First-principles data

Compound  Space group  Method  Result
Sr2AgIn3Al4  P-4m2  r2SCAN  minimum indium–aluminum bond distance d_min 2.71 angstrom; minimum silver–aluminum bond distance d_min 2.74 angstrom; minimum strontium–aluminum bond distance d_min 3.48 angstrom
Mg3Rh2Si3  Pnma  r2SCAN  minimum rhodium–silicon bond distance d_min 2.34 angstrom; minimum magnesium–silicon bond distance d_min 2.73 angstrom
Zr₆C₅  C2/c  r2SCAN  orbital-resolved DOS at E_F for Zr 4d (eV⁻¹ per Zr atom) 0.36; orbital-resolved DOS at E_F for C 2p (eV⁻¹ per C atom) 0.10
Ca3VCl8  R-3m  r2SCAN+U+rVV10  largest local spin moment inside an integration sphere 2.54 Bohr magnetons
AgCuScF₆  C2/c  r2SCAN+U  calculated E_g 1.47 eV
L12 Pd₃Au  Pm-3m  r2SCAN  saturation magnetization 0.14 T; spin polarization at the Fermi level -34 %
Ba₂Pt₆GaP  R-3m  r2SCAN  main component V_zz of the EFG tensor at Ba -6.11 ×10²¹ V/m²; asymmetry parameter of the electric field gradient at Ba 0.00; size of the Ba NMR quadrupolar coupling C_Q 34.8 MHz; highest NQR transition frequency for Ba 17.4 MHz; main component V_zz of the EFG tensor at Ga -11.3 ×10²¹ V/m²; asymmetry parameter of the electric field gradient at Ga 0.00
K2CeTeO6  Fm-3m  HSE06  calculated minimum vertical gap between the valence and conduction bands 3.51 eV; calculated E_gap with SO coupling 3.30 eV; calculated smallest same-k valence-to-conduction gap with SOC 3.41 eV